Computed values

| compound | symmetry | system | method | remark | lattice thermal conductivity within one 100 nm grain (a) [W/(m K)] | lattice thermal conductivity within one 100 nm grain (b) [W/(m K)] | lattice thermal conductivity within one 100 nm grain (c) [W/(m K)] |
|---|---|---|---|---|---|---|---|
| CuInSnSe<sub>4</sub> | I-4 | at 300 kelvin | r²SCAN+rVV10 | - | 2.0 | 2.0 | 2.8 |
| Mg<sub>3</sub>ZnO<sub>4</sub> | Pmmm | at 300 kelvin | r²SCAN | - | 13 | 8.6 | 7.8 |
| Ra<sub>2</sub>MnCl<sub>6</sub> | P2<sub>1</sub>/c | at 300 kelvin | r²SCAN+U+rVV10 | - | 0.58 | 0.53 | 0.67 |
| CsSc5S8 | C2/m | at 600 K | r²SCAN | - | 0.95 | 2.2 | 0.73 |
| Na3SnSi3O9F | C2/m | at 600 K | r²SCAN | - | 1.5 | 1.5 | 1.6 |
| Ag<sub>2</sub>MnCr<sub>2</sub>S<sub>6</sub> | C2/m | at 300 kelvin | r²SCAN | - | 5.9 | 5.7 | 3.3 |
| Sr<sub>5</sub>As<sub>4</sub> | Cmce | at 600 kelvin | r²SCAN+rVV10 | - | 0.80 | 0.83 | 0.90 |
| silver aluminum selenide | P-4m2 | at 300 kelvin | r²SCAN+rVV10 | - | 1.5 | 1.5 | 0.66 |
| BaUTe4 | C2/m | at 600 K | r²SCAN+rVV10 | metallic, and in good metals electrons carry most of the heat; the lattice part leaves out scattering by electrons, so may be too high | 0.41 | 0.80 | 0.44 |
| Au<sub>3</sub>SnP<sub>7</sub> | P2<sub>1</sub>/m | at 300 kelvin | r²SCAN | - | 1.0 | 1.0 | 1.0 |
| Na2BeGeO4 | P21/c | at 600 K | r²SCAN | - | 2.2 | 1.9 | 1.7 |
| gamma-lithium thiophosphate | - | at 600 kelvin | r²SCAN | - | 1.6 | 1.4 | 2.0 |
| SrLaAsSe | R3m | at 600 kelvin | r²SCAN+rVV10 | - | 3.5 | 3.5 | 2.5 |
| chalcopyrite BeGeAs<sub>2</sub> | - | at 300 kelvin | r²SCAN | - | 14 | 14 | 13 |
| Cu<sub>2</sub>CdSiTe<sub>2</sub>Se<sub>2</sub> | Fmm2 | at 300 kelvin | r²SCAN+rVV10 | - | 2.0 | 1.8 | 1.3 |
| AlF3 | Cmcm | at 600 K | r²SCAN | - | 4.9 | 4.5 | 6.5 |